Zr2W3TiC6 [P4mm], -1% biaxial strain in the (100) plane
functional: PBEsol
average volume per atom: 10.8 Å3/atom